DFT results

PBEsol on HSE06 geometries predicts that the point defect Y(Ge) in hexagonal germania (charge +2, spin 3/2, about C1 symmetry, nucleus: Ge with 4 O at 1.74 to 1.79 Å, 1.79 Å from the atom with the most spin) (remark: a lower, rearranged state exists; a state with opposed spins is lower; the ground state is unsure; the sign means little, as η is near 1) has a ⁷³Ge NQCC (eQV_zz/h) of 9.41 MHz.